Calculated properties

compound	system	method	remark	¹⁷O QCC (C_Q) [MHz]
amorphous InGaZnO$_{4}$	O atom (bonded to 2 Ga and 2 Zn; 3.91 Å from the defect) at an O vacancy holding one H (charge +1; as H on metal; the missing O was bonded to 2 Ga and 1 Zn; nearest metals Ga at 1.8 Å, Zn at 2.0 Å, Ga at 2.8 Å, Zn at 3.2 Å and In at 3.3 Å)	HSE06 on r²SCAN geometries	such values missed their lab check; a learned potential made the glass; the sign means little, as η is near 1	-1.48